formula & system & functional & remark & result \\
\hline
Co_Ti at the coherent C54-TiSi$_{2}$(001)/O-terminated SiO$_{2}$(0001) (α-quartz) interface & one solute atom per 0.59 nm², matched at 1:1 surface cells, rotated by 0.1°, SiO2 strained by -2.9% and -3.4%, with a the shortest axis and c the longest & PBEsol & not checked against measurements; an idealized interface, with no sites tried inside the SiO2 & minimum segregation energy over all sites, relative to a substitutional site in bulk TiSi$_{2}$ (negative if bound) -0.84 eV \\
W substituting for Si at the coincidence interface of C54 TiSi2(001) with Si-terminated 3C-SiC(111) & substituting for Si 1.3 Å from the interface plane, one solute atom per 0.59 nm², matched at 3:7 surface cells, rotated by 10.7°, SiC strained by 1.6% and 1%, with a the shortest axis and c the longest & r2SCAN & not checked against measurements; an idealized interface, with no sites tried inside the SiC & impurity segregation energy with respect to a substitutional lattice site in bulk TiSi$_{2}$ (negative if bound) -1.87 eV \\